Simulation summary

Compound	System	Functional	Remark	Energy relative to the bulk rutile (P42/mnm) phase and free NH3 and H2O at 0 K [meV per cation]
free-standing rutile (P42/mnm) TiO2(001) slab with 10 cation layers	2×2 supercell (84 Å²), on top and bottom faces alike 2 sets each of 3 O replaced by 2 N	LDA on r²SCAN+rVV10 geometries	not checked against measurements; these methods wrongly put other TiO2 phases below rutile	887.2